Compound, Case, Theory, Remark, Arrhenius activation energy of desorption of the gaseous product (250 °C) [eV], Log10 of the rate constant of desorption of the gaseous product in s⁻¹ (250 °C)
non-crystalline Si3N4 with 4.3 surface NH2 and 4.3 surface NH per square nanometer, "reaction NH2* + BuSH → SBu* + NH3 (BuSH = butanethiol), 10 Pa gas pressure, 1.16 nm² cell", transition-state theory on ωB97M-V//r2SCAN+rVV10, not checked against measurements; its edge-sharing tetrahedra may be unusually reactive; one patch of a glass that a learned potential made; the slab has a lower form, 0.43, 10.7
amorphous SiO2 surface bearing 4.1 OH groups per nm², "reaction OH* + toluidine → C7H8N* + H2O (toluidine = p-toluidine), 10 Pa gas pressure, 1.45 nm² cell", transition-state theory on HSE06-D3(BJ)//r2SCAN+rVV10, not checked against measurements; one patch of a glass that a learned potential made; the slab has a lower form, 0.39, 11.8